First-principles data

A 2D sheet of Ti2Te2P (space group R-3m) (2-layer slab) was studied in optB88-vdW, where its vacuum work function equals 5.09 eV. Within DFT-PBE, the Cd2P3I(001) surface (space group C2/c) (thickness t = 14.7 Å) (remark: doubtful: a missing or small moment may come from starting with too little spin, or none) is found to have a vacuum work function of 4.91 eV. Within DFT-PBE, the Heusler TiFe2Sn(110) surface (thickness t = 6.3 Å) (remark: doubtful) is found to have a vacuum work function of 4.39 eV. the HfAuGa(11-20) surface (space group P-6m2) (thickness t = 8.9 Å) was studied in DFT-PBE, where its vacuum work function equals 4.56 eV. the PdNiSi2(001) surface (space group P21) (thickness t = 9.3 Å) was studied in DFT-PBE, where its vacuum work function equals 4.52 eV. The (010) surface of Nb3CN2 (space group Amm2) (9.1 Å film) was studied in DFT-PBEsol, where its vacuum work function equals 4.17 eV. the Ta2NbAl9(100) surface (space group C2/m) (thickness t = 13.6 Å) was studied in DFT (LDA), where its vacuum work function equals 4.52 eV. Within PBE+D2, a 2D sheet of 1T-cobalt ditelluride (1 layer thick) is found to have a vacuum work function of 4.87 eV. the RuCuAl4(100) surface (space group P4/nmm) (thickness t = 4.1 Å) was studied in r2SCAN+SOC, where its vacuum work function equals 4.44 eV. The (001) surface of MnS2 (space group Pa-3) (11.0 Å film) was studied in DFT-PBE, where its vacuum work function equals 4.88 eV. Within DFT-r2SCAN, the (010) surface of PtNiGe2 (space group Pmc21) (12.1 Å film) is found to have a vacuum work function of 4.76 eV. Within DFT-PBEsol, the Ta2WMo2(010) surface (space group Fmmm) (thickness t = 9.1 Å) is found to have a vacuum work function of 4.78 eV. Within r2SCAN+rVV10, the K2NiF4-type Sr2VO4(001) surface (thickness t = 12.6 Å) is found to have a vacuum work function of 2.05 eV. Within optB88-vdW, a thin film exposing the (001) face of Ta2VC3 (parent-cubic {110} orientation, thickness of about 14 Å, with replacement of the outermost tantalum by molybdenum) is found to have a vacuum work function of 4.65 eV. A thin film exposing the (100) face of ordered TiSi0.5Ge0.5 (around 7 Å in thickness, indices relative to the ordered structure's axes) was studied in DFT (LDA), where its vacuum work function equals 4.18 eV. the SrGa4(100) surface (space group I4/mmm) (thickness t = 8.8 Å) was studied in PBE+D3(BJ), where its vacuum work function equals 3.78 eV. A 2D sheet of 2H-niobium disulfide (3-layer slab) was studied in PBE+D3(BJ), where its vacuum work function equals 6.10 eV. the WC-type niobium nitride(11-20) surface (thickness t = 8.8 Å) was studied in DFT-PBEsol, where its vacuum work function equals 4.16 eV. In the lab, NbN (phase not stated) shows a work function of 3.92 eV. the ordered Hf0.5Zr0.5H2(010) surface (space group C2/m) (thickness t = 3.5 Å) was studied in DFT-PBEsol, where its vacuum work function equals 2.22 eV. the hcp nickel(0001) surface (thickness t = 8.0 Å) was studied in vdW-DF-C09, where its vacuum work function equals 5.07 eV. As measured, Ni (Fm-3m) has a work function of 5.35 eV. the eta-AuSn4(001) surface (space group Ccce) (thickness t = 13.0 Å) was studied in DFT-PBEsol, where its vacuum work function equals 4.25 eV. A thin film exposing the (110) face of ordered Ta0.25Nb0.75 (ca. 12 Å thick) was studied in DFT-PBEsol, where its vacuum work function equals 4.69 eV. Within rSCAN, the B2 LiAg(110) surface (thickness t = 13.5 Å) is found to have a vacuum work function of 3.64 eV. A (100) film of HfTiGeSi3 (about 9 Å thick (on the ordered crystal's own axes), with Pd for the outermost Ge) was studied in DFT (LDA), where its vacuum work function equals 4.33 eV.